Computed values

| crystal | symmetry | case | theory | remark | result |
|---|---|---|---|---|---|
| isolated Sb adatom on the bare TiN(100) surface | - | without surface reaction | r2SCAN+rVV10 | this method missed its lab check | Eb = E_slab + E_atom − E_slab+atom 2.68 eV |
| gaseous BH2(NHtBu) | - | name: (tert-butylamino)borane | ωB97M-V//ωB97X-D3(BJ) | - | N(2p) character of the hole left by vertical ionisation 60 %; C(2p) character of the hole left by vertical ionisation 19 %; B(2p) character of the hole left by vertical ionisation 15 %; rms radius of the hole orbital for vertical ionization 1.6 Å |
| gas-phase ion-pair formation e⁻ + PH2(tBu) → PH(tBu)⁺ (rearranged) + H⁻ + e⁻ | - | - | B2GP-PLYP-D3(BJ)//ωB97X-D3(BJ) | not checked against measurements | 0 K thermochemical limit for the reaction 9.50 eV |
| β-Si3N4(0001) with NH2 and NH coverages of 6.0 and 6.0 nm⁻² | - | band of the antisymmetric deformation of CH3 bonded to N (mixed with the antisymmetric deformation of CH3 bonded to C; scissor of CH2 bonded to C and N; 6 modes per cell) at the reacting site after the step N-H* + Hf(NEtMe)4 → N-Hf(NEtMe)3* + HNEtMe, cell covering 1.5 square nanometres | r2SCAN+rVV10 | such values missed their lab check in r2SCAN+rVV10; the product may have lower forms | intensity-weighted ⟨ν̃_harm⟩ 1477 1/cm; vibrational wavenumber in the harmonic approximation with hydrogen exchanged for deuterium 1064 1/cm |
| MgO | Fm-3m | gallium on the magnesium site | r²SCAN | - | no. of unpaired electrons for defect charge +1 0.0; no. of unpaired electrons for defect charge 0 1 |
| ordered In0.75Al0.25As | P-43m | hydrogen interstitial, ordered alloy, chemical potentials referenced to the elemental phases | r2SCAN+rVV10 with HSE06 band edges | a lower state may be missing; not checked against measurements | formation energy ΔEf with the Fermi level at the center of the bandgap 0.93 eV; favoured charge state with the Fermi energy at the middle of the band gap 1 e |
| disordered RuO2 layer on Ru(0001), with 3.8 OH per nm² (a model of ruthenium's native oxide) | - | reaction O-H* + SiMe2(NMe2)2 → O-SiMe2(NMe2)* + HNMe2 (SiMe2(NMe2)2 = bis(dimethylamino)dimethylsilane), 1.57 nm² cell | rev-vdW-DF2//r2SCAN+rVV10 | not checked against measurements; its electronic state is in doubt; one patch of a glass that a learned potential made; the gaseous product is hardly bound there | reaction energy to the adsorbed products, relative to the separated reactants -0.79 eV |
| gas-phase dissociative ionization e⁻ + Ta(OEt) → Ta + OEt⁺ (rearranged) + 2 e⁻ | - | - | CCSD(T)//ωB97X-D3(BJ) | not checked against measurements; includes a large, rough spin-orbit shift; spin-contaminated; an atom's spin-orbit lowering may be too small | 0 K thermochemical limit for the reaction 10.77 eV |